Computed values

r2SCAN, on the structure from HSE06 gives Dy2ZrS5 (space group Pnma) an electronic permittivity in r2SCAN of 8.31.